DFT results

SrFe₂Se₆ (P3̄1m, trigonal) / rev-vdW-DF2 / calculated energy band gap: 0.00 eV